Computed values

We ran PBE+D3(BJ) on tantalum-site aluminum (AlTa) in 1T-tantalum(IV) selenide (under -3% of biaxial strain in the (0001) plane, 25% Al) and found that its lattice constant a is 3.337 Å, its lattice constant c is 6.270 Å, its mean distance from the doped site to its 6 nearest neighbours is 2.513 Å and its change in volume per atom is 0.347 %. We ran GGA-PBE on phosphorus-site sulfur (SP) (site 4 of 5) in In$_{6}$P$_{5}$As (P1, no. 1) (1 in 10) and found that its lattice constant a is 4.283 Å, its lattice constant b is 7.370 Å, its lattice constant c is 11.23 Å, its mean distance from the doped site to its 4 nearest neighbours is 2.683 Å and its change in volume per atom is 1.557 %. We ran GGA-PBE on TaNbP$_{2}$ (Imm2, no. 44) (under -2% of biaxial strain in the (001) plane ({001} on the underlying tetragonal axes)) and found that its lattice constant a is 3.265 Å, its lattice constant b is 3.280 Å and its lattice constant c is 11.66 Å. When Ga2AsSb (R3m) is calculated with GGA-PBEsol, the lattice constant a is 4.171 Å and the lattice constant c is 40.84 Å. When PbSnO2 (P4/nmm) is calculated with PBE+D3(BJ), the lattice constant a is 3.926 Å and the lattice constant c is 9.840 Å. When elemental magnesium (R$\bar{3}$m, no. 166) is calculated with GGA-PBE, the lattice constant a is 3.184 Å and the lattice constant c is 23.50 Å. We ran DFT-LDA on GaAl3O6 (R3) and found that its lattice constant a is 4.785 Å and its lattice constant c is 12.99 Å. We ran GGA-PBE on a (11$\bar{2}$0) surface slab of vanadium diboride (about 8 Å thick) and found that its lattice constant a is 3.029 Å, its lattice constant b is 5.190 Å, its mean distance to the nearest neighbour is 1.899 Å and its height between the outermost atoms is 6.045 Å. When barium-site lead (PbBa) (site 1 of 2) in Ba$_{3}$HfTi$_{2}$O$_{9}$ (Pmm2, no. 25) (1 in 6) is calculated with GGA-PBE, the lattice constant a is 4.082 Å, the lattice constant b is 12.13 Å, the lattice constant c is 4.203 Å, the mean distance from the doped site to its 12 nearest neighbours is 2.949 Å and the change in volume per atom is -0.057 %. Experiment gives PbTiO3 (P4mm) a = 3.895, c = 4.146 Å (tetragonal perovskite, 298 K) and a density of 7.9 g/cm³ (single crystal). We ran GGA-PBE on tetragonal lead(II) titanate (P4mm, no. 99) and found that its lattice constant a is 3.842 Å, its lattice constant c is 4.760 Å, its density is 7.163 g/cm³, its mean distance to the nearest neighbour is 1.993 Å and its mean distance from Ti to its nearest neighbour is 1.747 Å. We ran PBE+D3(BJ) on indium-site germanium (GeIn) in beta-indium(II) selenide (1 in 16) and found that its lattice constant a is 4.031 Å, its lattice constant c is 16.79 Å, its mean distance from the doped site to its 4 nearest neighbours is 2.619 Å and its change in volume per atom is -0.504 %. We ran GGA-PBEsol on Ga7AlP3As5 (Pm) and found that its lattice constant a is 6.831 Å, its lattice constant b is 3.946 Å, its lattice constant c is 13.08 Å, its density is 4.700 g/cm³, its mean distance to the nearest neighbour is 2.392 Å and its β of the conventional cell is 100.1 °.